Computed values

Compound; Space group; Functional; Density [g/cm³]; Energy above competing phases [meV/atom]; Cohesive energy [eV/atom]; States at Fermi level [per eV per atom]
KCuSn3; I4mm; DFT-PBE; 5.59; 10; 2.92; 0.38